Simulation summary

When Mg2SeBr2 [C2/m, No. 12] is calculated with PET-OMAD-S+D3(BJ) (machine-learned potential), the bulk modulus is 34 GPa. When Co5Pd3 [Amm2] is calculated with MEAM (force field), the bulk modulus is 278 GPa.